Simulation summary

- short-circuited Mo(110)/Hf₀.₅Zr₀.₅O₂(001)/Mo(110) capacitor with a polar Pca2_1 film, 8 cation planes thick, ordered alloy, bcc Mo strained to fit the film, abrupt single-domain model, polarization counted from cubic fluorite, with 1/6 O removed for each outermost cation at its top interface, polarized away from the top interface, planes counted from the interface that the polarization points away from: r²SCAN+rVV10 (remark: not checked against measurements) cation–anion polar displacement along the film normal in cation plane 2 0.27 Å, cation–anion polar displacement along the film normal in cation plane 3 0.28 Å, cation–anion polar displacement along the film normal in cation plane 4 0.28 Å, cation–anion polar displacement along the film normal in cation plane 5 0.28 Å, cation–anion polar displacement along the film normal in cation plane 6 0.29 Å, cation–anion polar displacement along the film normal in cation plane 7 0.28 Å